Calculated properties

Fe3Ni3Sb2As (space group P-6); PBEsol+SOC (remark: not the ground state; doubtful: it includes the strain energy of another functional's geometry); ΔE_mix vs. P-62m FeNiAs and P-62m FeNiSb -13.70 meV/atom
Fe3Ni3SbAs2 (space group P-62m); PBEsol (remark: not the ground state; doubtful: the cell and its end members may not have kept one structure); ΔE_mix vs. P-62m FeNiAs and P-62m FeNiSb 35.13 meV/atom